Crystal	Case	Theory	Remark	Forward barrier E_a,fwd, referenced to the adsorbed reactant [eV]
the reaction SiH2I2* → SiHI2* + H* on Si-terminated NbSi2(10-12) precovered with 7.8 CH3 per nm²	1.53 nm² cell	r2SCAN+rVV10//rev-vdW-DF2	the same calculation in rev-vdW-DF2 missed its lab check on clean surfaces' barriers; the surface itself rearranges; an adsorbed state may be short-lived; it may split as it lands; the layer rearranges into a higher form than its reference, and a lower one may exist; may include a further rebuilding of the surface	1.19
reaction Al(Me-amd)I* → AlI* + Me-amd* on Al/Cu-terminated θ-CuAl2(101)	Me-amd: N,N'-dimethylacetamidinate	rev-vdW-DF2	this method missed its lab check	0.77